First-principles data

4H-SiC [P63mc], interstitial Co, 4H polytype, charge +1, spin 1, about C3v symmetry, nucleus: C with 4 Si at 1.88 to 1.90 Å, 5.01 Å from the atom with the most spin, mean of 6 alike by DD-PBE0 on HSE06 geometries -> isotropic ¹³C hyperfine coupling constant 1.61 MHz, ¹³C anisotropic hyperfine parameter b (A∥ = a + 2b) 0.21 MHz, Voronoi spin population of the atom 0.003 electrons